First-principles data

| formula | method | remark | result |
|---|---|---|---|
| single W atom on suspended monolayer h-BN with a B monovacancy, 2% biaxial tension applied | RPBE on r²SCAN+rVV10 geometries | not checked against measurements; assumes that the spin changes freely; leaving the opening costs more | permeation barrier across the sheet, referenced to the landing site 1.22 eV |
| single Ru atom on S-deficient freestanding monolayer 1H-MoS2, two neighbouring S atoms removed from the top surface | RPBE on r²SCAN+rVV10 geometries | not checked against measurements; from below, a trap on the path costs more to leave | Eb(top→bottom) through the sheet, referenced to the landing site 2.85 eV; crossing barrier from the lower face to the upper face, with the landed adatom as initial state 1.04 eV |